Calculated properties

| Compound | System | Method | Wiberg bond order between the central W and the leaving O | Charge of the central W in Knizia's intrinsic atomic orbital scheme [e] | net atomic charge of the leaving O from IAO population analysis [e] |
|---|---|---|---|---|---|
| INT2 for W–O cleavage by H3PO4 in the WO3 cluster model WO2(OH)-OWO2OH in aqueous solution | no further explicit waters, etchant at 1 mol/L, a path on which the metal first binds the new group; at this point: with the bond whole and a new group other than water on the metal | ωB97M-V/SMD//B3LYP-D4 | 0.73 | 2.05 | -0.77 |
| second transition state for W–O bond cleavage by aqueous F⁻ in the WO3 cluster model WO2(OH)-OWO2OH | no further explicit waters, etchant at 1 mol/L, a path on which the metal first binds the new group; at this point: W-O breaks and H transfer | ωB97M-V/SMD//B3LYP-D4 | 0.11 | 2.12 | -0.77 |